First-principles data

rev-vdW-DF2 predicts that the reaction 5 TaF5(g) + 37/4 SiHCl3(g) + 37/4 H2(g) → Ta5Si3(s) + 25/4 SiF4(g) + 111/4 HCl(g) (remark: this method missed its lab check, putting depositions too far uphill) has a ΔE_el for the reaction of 11.41 eV, a Gibbs reaction energy at 200 °C, all gases at 1 bar each of 5.37 eV, a Gibbs reaction energy at 300 °C, all gases at 1 bar each of 4.11 eV and a Gibbs reaction energy at 400 °C, all gases at 1 bar each of 2.86 eV. r2SCAN + T-matrix and Boltzmann transport predicts that Ge on Ga's site in zinc-blende GaSb (space group F-43m) (charge +1, no free-carrier scattering, 1e20 defects/cm³) (remark: this method missed its lab check on dopants that give free carriers; the defect's scattering is probably a little low; the change in the bonds probably reaches beyond the atoms calculated) has an average phonon-defect scattering rate at 0.5 THz due to force-constant changes only of 0.0026 ns⁻¹, an average phonon-defect scattering rate at 1 THz due to force-constant changes only of 0.052 ns⁻¹, an average phonon-defect scattering rate at 1.5 THz due to force-constant changes only of 2.2 ns⁻¹, an average phonon-defect scattering rate at 2 THz due to force-constant changes only of 6.9 ns⁻¹ and an average phonon-defect scattering rate at 3 THz due to force-constant changes only of 0.58 ns⁻¹. r2SCAN+rVV10 predicts that Al/Ta co-substituted Hf0.5Zr0.5O2 (monoclinic, P21/c) with cation fractions of 6.25% and 6.25%, respectively (in-plane lattice fixed to the polar phase's (001) plane at -2% biaxial strain, most stable orientation of this phase, one Hf14Zr14Al2Ta2O64 special quasirandom structure) has an average QTAIM atomic charge of Al of 2.60 e, an average QTAIM atomic charge of Hf of 2.71 e, an average QTAIM atomic charge of Zr of 2.67 e, an average QTAIM atomic charge of Ta of 3.04 e and an average QTAIM atomic charge of O of -1.35 e. RPBE on rescaled r2SCAN geometries gives a free-standing 1.15 nm thick (111) film of aluminum (Al) (space group Fm-3m, #225) (5 layers of atoms, upper face decorated with ordered fluorine adatoms at an areal density of 7.3 nm⁻²) (remark: this method missed its lab check on elements' work functions) a WF (avg. of top and bottom faces) of 4.25 eV. DFT (PBEsol) gives the band of the symmetric Hf-Cl stretch of Cl bonded to Hf (one mode per cell) at the reacting site after the step Ge-H* + HfCl4 → Ge-HfCl3* + HCl on Ge(100)-(2×1) with the dangling bond of each dimer atom saturated by H (computational cell 1.3 nm² in area) (remark: the product may have lower forms) a harmonic frequency ω of 377 1/cm. DFT (PBEsol) predicts that brookite TiO2 with 1 Ba substituting for Ti and 1 O vacancy per 16 formula units (lowest-energy configuration found, zero stress) (remark: the same calculation in r2SCAN+rVV10 missed its lab check; the rutile cell is partly reconstructed; the rutile cell can't hold a distortion that may lower it; the brookite cell is partly reconstructed; these methods wrongly put other TiO2 phases below rutile; the brookite cell's phonons weren't tested) has a ΔE vs. rutile of -56.7 meV per formula unit. HSE06-D3(BJ)//r2SCAN+rVV10 gives the reaction Sr(py)* + 2 F* → Sr vacancy + SrF2(py)(g) (py = pyridine) at a top Sr atom (originally bonded to 7 F) on SrF2(111) (1.29 nm² cell) (remark: not checked against measurements) an E_des of the etch product of 6.38 eV. HSE06 on r2SCAN geometries predicts that Zn on Al's site at the intrinsic stacking fault on (111) in aluminum arsenide (AlAs) (space group F-43m, #216) (charge state -1) (remark: not checked against measurements) has a dopant segregation energy at the site closest to the fault plane, taken from the side of the polar fault with the lower dopant energy, negative values meaning segregation is favored of 0.027 eV and a dopant segregation energy at the most favorable site near the fault, taken from the side of the polar fault with the lower dopant energy, negative values meaning segregation is favored of -0.002 eV. hybrid DFT (HSE06) gives a Se-on-O substitution (Se(O)) in α-quartz silicon dioxide (space group P3221, #154) (charge -1, spin 1/2, about C1 symmetry, nucleus: O with 2 Si at 1.60 to 1.69 Å, 1.69 Å from the atom with the most spin) (remark: this charge is never the stable one) a p contribution to the site's PAW-sphere spin magnetisation of 0.077 electrons. ωB97M-V//r2SCAN+rVV10 predicts that the reaction O-H* + Ru(C6H6)(chd) → O-Ru(chd)(C6H6·H)* (Ru(C6H6)(chd) = (benzene)(1,3-cyclohexadiene)ruthenium) on amorphous HfO2 with 6.7 OH/nm² (1.19 nm² of surface per supercell) (remark: not checked against measurements; one patch of a glass that a learned potential made) has a reaction energy from the separated reactants to the adsorbed products, with the surface annealed of -0.23 eV. r2SCAN with spin–orbit coupling + a Boltzmann size-effect model predicts that C40 niobium disilicide (space group P6222, #180) (monocrystalline, zero surface specularity, mean over crystallographic orientations) (remark: not checked against measurements; its bulk resistivity comes from a calculation that missed its lab check) has a thin-film resistivity at 295 K and 5 nm thickness of 55.4 uOhm cm, a thin-film resistivity at 295 K and 10 nm thickness of 44.6 uOhm cm, a thin-film resistivity at 295 K and 20 nm thickness of 38.9 uOhm cm and a thin-film resistivity at 295 K and 50 nm thickness of 35.6 uOhm cm. r2SCAN with spin–orbit coupling predicts that Cu3Au-type Cu3Pt (remark: not checked against measurements) has a spin-summed Fermi surface area of 34.4 Å⁻², a ⟨v_F⟩ of 7.61 ×10⁵ m/s and an electronic density of states at the Fermi energy, N(E_F) of 0.458 states/(eV atom). B3LYP-D4/C-PCM predicts that the third intermediate in the aqueous cleavage of the Ge-O bond of Ge(OH)3-OH by HF with H3O⁺ (3 further explicit waters, etchant at 1 mol/L, its parts already together, associative path; at this point: adduct) has a Ge-O bond distance (bond to the leaving group) of 1.990 Å, a Ge–F bond distance (new bond) of 1.841 Å and an angle of the new bond relative to the bond to the leaving group of 179 °. HSE06 on r2SCAN geometries gives an O atom (bonded to 1 Ga and 2 Zn; 3.22 Å from the defect) at an O vacancy holding one H (charge -1; as H on metal; the missing O was bonded to 1 In, 1 Ga and 1 Zn; nearest metals In at 1.5 Å, Ga at 1.7 Å, Zn at 1.9 Å, Zn at 3.4 Å and Zn at 3.4 Å) in amorphous InGaZnO4 of low density (5.24 g/cm³) (remark: such values missed their lab check; a learned potential made the glass; metals trap two of the electrons, and in HSE06 such forms are almost never as stable as charge +1) a ¹⁷O quadrupolar coupling constant C_Q of 4.12 MHz. ωB97M-V//r2SCAN+rVV10 predicts that the reaction [C4H9S]* + HfCl4 → Cl* + [C4H9S]HfCl3 at a full inhibitor layer of butanethiol (bound by BuSH + OH* → C4H9S* + H2O; 3.0 per nm²) on hydroxylated monoclinic ZrO2(-111), with 4.5 bridging OH per nm² (1.33 nm² cell) (remark: not checked against measurements) has a reaction energy between isolated reactants and isolated products of 0.87 eV. r2SCAN+rVV10 predicts that the reaction SiH2Cl2(g) → SiHCl2* + H* (dissociative adsorption) at the two atoms of one dimer (bare Si and bare Si) on clean Si(001)-(2×1) under +1.5% biaxial strain (slab model with a 2.44 nm² lateral cell) has a zero-point vibrational energy (ZPVE) correction to the barrier height, measured from the adsorbed state of -0.01 eV, a ΔE_ZPE of the TS with respect to the separated reactants of -0.01 eV, a ZPE contribution to the adsorption energy of the precursor state before reaction of 0.00 eV and a difference in zero-point energy between the product and the separated reactants (product minus reactants) of 0.02 eV.